Computed values

PET-OMat-S (machine-learned potential) predicts that NbNi<sub>7</sub> (P-6m2) has a frequency of the lowest Γ-point optical mode (negative values denote imaginary frequencies) of 116.8 cm⁻¹.